Calculated properties

sinoite (Si₂N₂O), copper on the silicon site, charge +1, spin 2, about C1 symmetry, nucleus: Si with 1 O at 1.61 Å and 3 N at 1.70 to 1.76 Å, 3.0 Å from the atom with the most spin / r²SCAN on HSE06 geometries (remark: the isotropic part lacks core polarization) / ²⁹Si Fermi contact term 7.91 MHz / ²⁹Si anisotropic hyperfine parameter b (with A∥ = a + 2b) 0.20 MHz
Si, complex formed by a tin substitutional and fluorine at an interstitial site, charge 0, spin 1/2, about Cs symmetry, nucleus: Si with 4 Si at 2.33 to 2.37 Å, 3.22 Å from the atom with the most spin, mean of 2 alike / DD-PBE0 on HSE06 geometries (remark: this charge is never the stable one; probably depends on the cell's size; the isotropic part lacks core polarization) / ²⁹Si Fermi contact term -26.0 MHz / ²⁹Si anisotropic hyperfine parameter b (with A∥ = a + 2b) 0.32 MHz
4H-SiC (P63mc), B on C's site next to interstitial O, 4H polytype, charge 0, spin 1/2, on the hexagonal site of C, about Cs symmetry, nucleus: Si with 4 C at 1.88 to 1.89 Å, 4.66 Å from the atom with the most spin / DFT-HSE06 (remark: this charge is never the stable one; the isotropic part lacks core polarization) / ²⁹Si Fermi contact term -34.6 MHz / ²⁹Si anisotropic hyperfine parameter b (with A∥ = a + 2b) -4.81 MHz
beta-Si₃N₄ (P6₃/m, hexagonal), complex formed by antisite silicon on the nitrogen sublattice and a nitrogen vacancy defect, charge -1, spin 1/2, on the N site with 3 Si at a mean 1.74 Å and the N site with 3 Si at a mean 1.74 Å, about C1 symmetry, nucleus: Si with 3 N at 1.75 to 1.77 Å, with the most spin / DFT-HSE06 (remark: this charge is never the stable one; the isotropic part lacks core polarization) / ²⁹Si Fermi contact term -733 MHz / ²⁹Si anisotropic hyperfine parameter b (with A∥ = a + 2b) -40.7 MHz
alpha-quartz SiO₂ (P3₂21, trigonal), complex formed by fluorine on the oxygen site and a silicon vacancy defect, charge -2, spin 1/2, about C1 symmetry, nucleus: Si with 4 O at 1.61 to 1.62 Å, 4.23 Å from the atom with the most spin / DFT-HSE06 (remark: HSE06, which gave the structure, may spread the hole too far; the isotropic part lacks core polarization) / ²⁹Si Fermi contact term -3.78 MHz / ²⁹Si anisotropic hyperfine parameter b (with A∥ = a + 2b) -0.52 MHz
zinc blende Si₀.₅Ge₀.₅ (F-43m, cubic), silicon vacancy defect, an ordered alloy, charge +1, spin 1/2, about C3v symmetry, nucleus: Si with 4 Ge at 2.40 to 2.43 Å, 5.95 Å from the atom with the most spin, mean of 3 alike / PBEsol on HSE06 geometries (remark: sensitive to the k-mesh; the isotropic part lacks core polarization) / ²⁹Si Fermi contact term -8.41 MHz / ²⁹Si anisotropic hyperfine parameter b (with A∥ = a + 2b) -3.17 MHz